Computed values

Formula & Space group & System & Functional & E$_{form}$ [eV per atom] & measured \\
\hline
Ba2CrPaO6 & P4/mbm & - & DFT (r2SCAN) & -3.25 & - \\
Fe$_{2}$SmSiC & Cmcm, no. 63 & nonmagnetic calculation & DFT (PBE) & -0.47 & - \\
LiCaF3 & Cmcm & - & r2SCAN+rVV10 & -3.82 & - \\
cubic AgBa$_{2}$NbO$_{6}$ & Fm$\bar{3}$m & - & DFT (r2SCAN) & -2.39 & - \\
tetragonal Cs$_{5}$GdTe$_{4}$ & I$\bar{4}$ & - & DFT (PBE) & -1.15 & - \\
trigonal CrLaLi$_{3}$N$_{3}$ & P$\bar{3}$1m & - & DFT (r2SCAN) & -0.86 & - \\
monoclinic O$_{2}$V & P2$_{1}$/c & - & DFT (r2SCAN) & -2.61 & formation enthalpy = -344 kcal/mol for V2O4 (298 K) \\
orthorhombic Si$_{2}$W & Cmcm & - & DFT (PBE) & 0.07 & Si2W (I4/mmm): formation enthalpy = -22.4 kcal/mol (298 K) \\
orthorhombic FFe$_{3}$NiO$_{5}$ & Pna2$_{1}$ & - & r2SCAN+U & -1.71 & - \\
trigonal Be$_{3}$Cu & P3m1 & - & DFT (PBE) & -0.07 & - \\
tetragonal Cl$_{4}$GaTl & I4$_{1}$/a & - & DFT (PBE) & -1.20 & - \\
rhombohedral Co$_{3}$La$_{2}$Rb$_{7}$ & R$\bar{3}$m & - & DFT (r2SCAN) & 0.04 & - \\
zinc-blende ILi & - & - & r2SCAN+rVV10 & -1.36 & ILi (NaCl type, Fm-3m): formation enthalpy = -64.6 kcal/mol (298 K) \\
hexagonal Cs$_{3}$F$_{9}$Mo$_{2}$ & P6$_{3}$/mmc & - & r2SCAN+U & -2.91 & - \\
Mn7ThO12 & Pm & - & DFT (r2SCAN) & -2.30 & - \\
rhombohedral FeMnO$_{3}$ & R$\bar{3}$ & - & r2SCAN+U & -1.79 & - \\
monoclinic Mn$_{2}$O$_{9}$Zn$_{7}$ & Cm & - & r2SCAN+U & -1.76 & - \\
tetragonal F$_{3}$Ti & I4$_{1}$ & - & r2SCAN+U & -3.55 & F3Ti (R-3c): formation enthalpy = -1435.5 kJ/mol (298.15 K) \\
orthorhombic CdGeN$_{2}$ & Pmc2$_{1}$ & - & HSEsol & -0.04 & - \\
CsCrO3Cl & Pnma & - & DFT (r2SCAN) & -1.91 & - \\
triclinic Cl$_{8}$O$_{2}$P$_{2}$ & P$\bar{1}$ & - & r2SCAN+D4 & -1.07 & - \\
vacancy-ordered double perovskite Cl$_{6}$Cs$_{2}$Ge & - & - & DFT (PBE) & -1.46 & formation enthalpy = -1451 kJ/mol (single crystal, 298 K) \\
CdMnOF2 & Cmcm & - & r2SCAN+U & -2.24 & - \\
tetragonal Fe$_{2}$Se$_{4}$Zn & I$\bar{4}$ & - & r2SCAN+rVV10 & -0.45 & - \\